amorphous aluminum silicon zirconium oxide (Al0.58Si0.24Zr0.18O1.71) was studied in r2SCAN (remark: a learned potential made the glass), where its static dielectric constant equals 9.024.
amorphous hafnium zirconium aluminum oxide (Hf0.63Zr0.2Al0.17O1.915) was studied in r2SCAN (remark: a learned potential made the glass), where its static dielectric constant equals 18.869.
amorphous Al29.8Si11O43.8N15.4 was studied in r2SCAN (remark: a learned potential made the glass), where its static dielectric constant equals 8.407.
Within r2SCAN, amorphous Al-P-O (cation ratio Al:P = 79:21) (remark: a learned potential made the glass) is found to have a static dielectric constant of 6.702.
Within r2SCAN, amorphous ITO (In:Sn = 80:20) (remark: a learned potential made the glass) is found to have a static dielectric constant of 16.919.
amorphous Si26.1Ca14.1O46.6N13.2 was studied in r2SCAN (remark: a learned potential made the glass), where its static dielectric constant equals 9.004.
amorphous tin zirconium zinc gallium oxide (Sn0.54Zr0.29Zn0.1Ga0.07O1.865) was studied in r2SCAN (remark: a learned potential made the glass), where its static dielectric constant equals 15.306.
Within r2SCAN, amorphous silicon aluminum lanthanum oxide (Si0.53Al0.37La0.1O1.765) (remark: a learned potential made the glass) is found to have a static dielectric constant of 6.718.
amorphous aluminum silicon barium yttrium oxide (Al0.58Si0.3Ba0.06Y0.06O1.62) was studied in r2SCAN (remark: a learned potential made the glass), where its static dielectric constant equals 7.753.
amorphous Se-Ge (21 at.% Ge, balance Se) was studied in r2SCAN (remark: a learned potential made the glass), where its static dielectric constant equals 7.214.
Within r2SCAN, amorphous Ge22As11Si7Se60 (remark: a learned potential made the glass) is found to have a static dielectric constant of 9.445.
amorphous gallium indium aluminum zinc oxide (Ga0.53In0.25Al0.12Zn0.1O1.45) was studied in r2SCAN (remark: a learned potential made the glass), where its static dielectric constant equals 12.051.
Within r2SCAN, amorphous silicon germanium calcium oxide (Si0.66Ge0.28Ca0.06O1.94) (remark: a learned potential made the glass) is found to have a static dielectric constant of 4.749.
Within r2SCAN, amorphous zirconium hafnium magnesium oxide (Zr0.43Hf0.36Mg0.21O1.79) (remark: a learned potential made the glass) is found to have a static dielectric constant of 20.080.
amorphous Si95B5 oxynitride with 17% N was studied in r2SCAN (remark: a learned potential made the glass), where its static dielectric constant equals 4.343.
amorphous silicon strontium oxide (Si0.64Sr0.36O1.64) was studied in r2SCAN (remark: a learned potential made the glass), where its static dielectric constant equals 7.542.